Calculated properties

TiNBr/GeS heterobilayer; r²SCAN+rVV10 (remark: unreliable, as it has next to no gap); binding energy between the layers: 13.5 meV/Å²; interlayer distance d: 3.36 Å; interface dipole: 0.279 eV
MoSSe on PtS2; r²SCAN+rVV10; binding energy between the layers: 16.2 meV/Å²; interlayer distance d: 3.46 Å; interface dipole: -0.0940 eV
SnS2 on HfS3; r²SCAN+rVV10; binding energy between the layers: 14.5 meV/Å²; interlayer distance d: 3.40 Å; interface dipole: 0.0603 eV
MoSe2 on Mo0.25W0.75S2; r²SCAN+rVV10; binding energy between the layers: 17.6 meV/Å²; interlayer distance d: 3.48 Å; interface dipole: -0.0141 eV